First-principles data

[HSE06 (relaxed in HSE06)] interstitial H in amorphous In-Si-Zn oxide (In:Si:Zn = 3:1:2) (remark: a learned potential made the glass; not checked against measurements; in r2SCAN it would probably ionise first at some sites; a larger cell would probably lower r2SCAN's barrier at some sites): inter-site standard deviation of the lowest single-step barrier, metal-bound H to hydroxyl, charge -1 = 0.36 eV